Calculated properties

| Compound | Space group | Case | Functional | Remark | Result |
|---|---|---|---|---|---|
| cubic In2O3 | - | Mn at the In position (Mn_In), indium site having 6 oxygen neighbours, mean distance 2.18 Å, excess of spin-up over spin-down worth 3 μB at charge +1 and 4 μB at charge 0, charge 0 relaxed to a metastable form | HSE06 + one-dimensional multiphonon theory | other routes probably dominate; depends on where the coupling is taken; such values missed their lab check badly, and real capture can be far faster | direct non-radiative multiphonon capture cross-section for electrons at 300 K, defect initially in charge state +1 2.5e-16 cm²; direct non-radiative multiphonon capture cross-section for electrons at 150 K, defect initially in charge state +1 2.1e-16 cm²; direct non-radiative multiphonon capture cross-section for electrons at 450 K, defect initially in charge state +1 2.9e-16 cm²; Cn (300 K, direct multiphonon capture, defect charge q = +1 before capture) 6.4e-09 cm³/s; apparent activation energy for thermally activated electron capture, from σn(T) near 300 K, capture at charge +1 0.01 eV |
| hydroxylated anatase TiO2(001) surface with a terminal OH density of 4.7 nm⁻² | - | reaction O-H* + SiMe3(NMe2) → O-SiMe3* + HNMe2 (first ligand exchange), 1.28 nm² slab cell | HSE06-D3(BJ)//r²SCAN+rVV10 | r2SCAN+rVV10 missed its lab check on barriers; a barrierless path may exist; a higher saddle may lie on the way; a lower path may exist; the saddle covers only a later part of the step; the saddle covers only part of the step | barrier for the back reaction of the adsorbed products 1.12 eV |
| Ni(tmeda)(C2H4)Cl adsorbed on Al-terminated NiAl(100) | - | tmeda: tetramethylethylenediamine | optB88-vdW//rev-vdW-DF2 | the same calculation in rev-vdW-DF2 missed its lab check; a bond is so stretched that an adsorbate may be little more than its pieces; some starts fell apart, so it may be short-lived | formation energy referenced to solid Ni and gas-phase CH4, NH3, HCl and H2 3.75 eV |
| wurtzite GaN | P63mc | Be on Ga's site next to P on N's site, charge -1 | r2SCAN meta-GGA | such values missed their lab check | mean initial-state N 1s binding energy shift of 2 atoms at 2.2 Å from the defect centre, relative to the pristine crystal -0.83 eV; N 1s binding energy shift relative to defect-free bulk in the initial-state approximation (single atom 2.3 Å from the defect centre) -0.86 eV; N 1s binding energy shift relative to defect-free bulk in the initial-state approximation (single atom 3.2 Å from the defect centre) -0.54 eV |
| transition state for the gas-phase silylation reaction Ta(CH3O)5 + Si2H6 → Ta(CH3O)4(SiH3) + SiH3OCH3 | - | on the S = 0 spin surface | ωB97X-D3(BJ) | - | forming Si–O bond length 1.83 Å; MBO(Si···O) for the bond being formed 0.60 |
| V2AlC | P63/mmc, no. 194 | Ta diffusing by the vacancy mechanism, occupying the Al lattice site, associated with a missing Al atom | optB86b-vdW on r²SCAN geometries | the same calculation in r2SCAN missed its lab check; diffusion in real samples may be far faster | equilibrium-vacancy diffusion activation energy with μ_Al set to bulk Al 4.04 eV |
| interstitial H near the interface of amorphous Al2O3 on SnO(001) | - | host a-Al2O3, depth from interface 2: 4.9 Å, bonded neighbors: 1 O at q = +1, 2 Al at q = -1 | TASK | one site in one model; shallow levels aren't counted; its depth differs with its charge | charge state stable throughout the band gap of SnO -1 e |
| W_Ge-doped rutile-type GeO2 (P42/mnm) at 2.08% Ge-site occupancy (7.5×10^20 cm^-3) | - | periodic array of neutral dopants, undoped r2SCAN lattice, site symmetry mmm, no SOC | TASK on r²SCAN geometries | not checked against measurements; another form is close in energy, and other methods may prefer it | calculated lowest majority-spin in-gap impurity band centre, E − E_VBM 1.93 eV; calculated lower edge of the lowest majority-spin in-gap impurity band relative to the VBM 1.93 eV; calculated maximum energy of the lowest majority-spin defect band in the gap above the valence band edge 1.94 eV; occupancy of the lowest majority-spin impurity band in the band gap 100 %; W character of the lowest majority spin in-gap impurity band 78 %; weight on atoms neighboring W of the lowest majority-spin impurity band in the band gap 7 % |
| amorphous oxide of In and Ga in the atomic ratio 3:1 | - | O atom (bonded to 4 In; 2.77 Å from the defect) (the higher in coupling of 2 such) at an O vacancy holding two H (charge +2; as one H on metal and a hydroxyl; the missing O was bonded to 3 In and 1 Ga; nearest metals In at 2.1 Å, Ga at 2.2 Å, In at 2.2 Å, In at 2.5 Å and In at 3.4 Å) | LAK on r²SCAN geometries | such values missed their lab check; a learned potential made the glass | ¹⁷O quadrupolar coupling constant C_Q 2.27 MHz |
| NbN | Fm-3m, no. 225 | under [221] uniaxial tensile stress | DFT (PBEsol) | in r2SCAN the structure is unstable, or nearly so, even before it's strained | true stress at 1% tensile strain 2.12 GPa; true stress at 2.5% tensile strain 5.62 GPa; true stress at 5% tensile strain 11.2 GPa; true stress at 7.5% tensile strain 15.5 GPa; true stress at 10% tensile strain 16.0 GPa; true stress at 11.2% tensile strain 16.2 GPa |
| transition state in the aqueous cleavage of the Si-H bond of Si(GeH3)3-H (a cluster model of SiGe) by HF with H3O⁺ | - | 3 further explicit waters, etchant at 1 mol/L, its parts already together, direct path with no adduct; at this point: Si-F forms, Si-H breaks and 3 H transfers | ωB97M-V/SMD//B3LYP-D4 | - | WBI of the Si–H bond to the leaving group 0.43; IAO atomic charge at the Si centre 0.45 e; intrinsic atomic orbital (IAO) charge of the departing hydrogen -0.25 e; forming-bond Si–F Wiberg index 0.34 |
| wurtzite Al0.67Sc0.33N(0001) film sandwiched between Ti-terminated TiN(111) electrodes under short-circuit conditions | - | 8 cation planes thick, ordered alloy with zigzag chains of the rarer cation, rock-salt TiN strained to fit the film, abrupt single-domain model, with Al in place of all the outermost cations at its top interface, polarized away from the top interface | TASK on r²SCAN+rVV10 geometries | not checked against measurements; the electrode is strained by up to 5.6% | normal component of the electric field within the film (negative if directed against the polarisation) 6.4 MV/cm |